1. gas-phase dissociative electron attachment e⁻ + Zn(CH2SiMe3)Cl → Zn(CH2SiMe3)⁻ + Cl: PBE0-D3(BJ)//ωB97X-D3(BJ) (remark: not checked against measurements) thermochemical threshold at 0 K 3.59 eV
2. gas-phase dissociative ionization e⁻ + Mn(MeCp)(CO) → Mn(CO)⁺ + MeCp + 2 e⁻: PBE0-D3(BJ)//ωB97X-D3(BJ) (remark: not checked against measurements) thermochemical threshold at 0 K 9.87 eV
3. gas-phase ion-pair formation e⁻ + PMe2(NHtBu) → PMe2⁻ + NHtBu⁺ (rearranged) + e⁻: PBE0-D3(BJ)//ωB97X-D3(BJ) (remark: not checked against measurements) thermochemical threshold at 0 K 7.56 eV
4. the gas-phase ion-pair formation e⁻ + MeCN → CH2CN⁺ + H⁻ + e⁻, parent molecule: acetonitrile: B2GP-PLYP-D3(BJ)//ωB97X-D3(BJ) (remark: not checked against measurements) thermochemical threshold at 0 K 13.72 eV
5. the gas-phase dissociative ionization e⁻ + CHF2I → CHFI + F⁺ + 2 e⁻: r2SCAN-D4//ωB97X-D3(BJ) thermochemical threshold at 0 K 22.36 eV
6. gas-phase dissociative ionization e⁻ + HfCl3(StBu) → HfCl2(StBu)⁺ (rearranged) + Cl + 2 e⁻: PBE0-D3(BJ)//ωB97X-D3(BJ) (remark: not checked against measurements) thermochemical threshold at 0 K 11.59 eV
7. gas-phase ion-pair formation e⁻ + SnF4(PMe3) → SnF4⁻ + PMe3⁺ + e⁻: ωB97M-V//ωB97X-D3(BJ) (remark: not checked against measurements) thermochemical threshold at 0 K 6.70 eV
8. the gas-phase dissociative electron attachment e⁻ + CrS2 → CrS + S⁻: r2SCAN-D4//ωB97X-D3(BJ) (remark: not checked against measurements) thermochemical threshold at 0 K 1.63 eV
9. gas-phase dissociative electron attachment e⁻ + Ni(CO)2(NCMe) → Ni(CO)2⁻ + MeCN, NCMe: acetonitrile: B2GP-PLYP-D3(BJ)//ωB97X-D3(BJ) (remark: not checked against measurements; the double hybrid and the other functionals disagree; spin-contaminated) thermochemical threshold at 0 K 2.65 eV
10. gas-phase dissociative ionization e⁻ + As(SiMe3)Cl2 → As(SiMe3)Cl⁺ (rearranged) + Cl + 2 e⁻: CCSD(T)//ωB97X-D3(BJ) (remark: not checked against measurements) thermochemical threshold at 0 K 11.01 eV
11. the gas-phase dissociative ionization e⁻ + GaH2(SMe) → GaH(SMe)⁺ + H + 2 e⁻: ωB97M-V//ωB97X-D3(BJ) (remark: not checked against measurements) thermochemical threshold at 0 K 10.19 eV
12. the gas-phase dissociative ionization e⁻ + Rh(SiH3)(CO)4 → Rh(CO)4 + SiH3⁺ + 2 e⁻: PBE0-D3(BJ)//ωB97X-D3(BJ) (remark: not checked against measurements) thermochemical threshold at 0 K 10.81 eV
13. dissociative electron attachment to gas-phase CH2FCN yielding F⁻ and CH2CN, parent molecule: fluoroacetonitrile: B2GP-PLYP-D3(BJ)//ωB97X-D3(BJ) (remark: not checked against measurements) thermochemical threshold at 0 K 0.80 eV
14. gas-phase dissociative ionization e⁻ + CuCp(NMe3) → Cu(NMe3) + Cp⁺ + 2 e⁻: r2SCAN-D4//ωB97X-D3(BJ) (remark: not checked against measurements) thermochemical threshold at 0 K 11.38 eV
15. the gas-phase dissociative electron attachment e⁻ + BMeI2 → BI2 + CH3⁻: ωB97M-V//ωB97X-D3(BJ) (remark: not checked against measurements) thermochemical threshold at 0 K 4.43 eV
16. gas-phase dissociative ionization e⁻ + GaH3(py) → GaH2(py)⁺ + H + 2 e⁻, py: pyridine: ωB97M-V//ωB97X-D3(BJ) (remark: not checked against measurements) thermochemical threshold at 0 K 8.53 eV
17. the gas-phase dissociative electron attachment e⁻ + Fe(C4H6)(CO)2 → Fe(CO)2⁻ + 1,3-C4H6, ligand: butadiene: ωB97M-V//ωB97X-D3(BJ) (remark: not checked against measurements; a ground state's spin is unsure; spin-contaminated) thermochemical threshold at 0 K 1.07 eV
18. the gas-phase dissociative electron attachment e⁻ + AlMe(OMe) → AlMe + OCH3⁻: PBE0-D3(BJ)//ωB97X-D3(BJ) (remark: not checked against measurements) thermochemical threshold at 0 K 1.94 eV
19. electron-impact ion-pair formation from gas-phase W(CF3)Cl5 producing WCl5⁻ and CF3⁺: B2GP-PLYP-D3(BJ)//ωB97X-D3(BJ) (remark: not checked against measurements) thermochemical threshold at 0 K 6.83 eV
20. the gas-phase dissociative electron attachment e⁻ + PbCl → Pb + Cl⁻: B2GP-PLYP-D3(BJ)//ωB97X-D3(BJ) (remark: not checked against measurements; an atom's spin-orbit lowering may be too small) thermochemical threshold at 0 K -0.22 eV
21. gas-phase dissociative electron attachment e⁻ + MoCpCl2 → MoCl2⁻ + Cp: ωB97M-V//ωB97X-D3(BJ) (remark: not checked against measurements) thermochemical threshold at 0 K 1.44 eV
22. gas-phase electron-impact dissociative ionization e + MoO2Cl → MoOCl⁺ + O + 2e: ωB97M-V//ωB97X-D3(BJ) (remark: not checked against measurements; unsure, as CCSD(T) disagrees) thermochemical threshold at 0 K 14.31 eV
23. dissociative electron attachment to gas-phase GeCl3(OAc) yielding Cl⁻ and GeCl2(OAc): B2GP-PLYP-D3(BJ)//ωB97X-D3(BJ) (remark: not checked against measurements) thermochemical threshold at 0 K 0.26 eV
24. gas-phase ion-pair dissociation e⁻ + InH2(OH2) → InH(OH2)⁺ + H⁻ + e⁻: CCSD(T)//ωB97X-D3(BJ) (remark: not checked against measurements) thermochemical threshold at 0 K 7.99 eV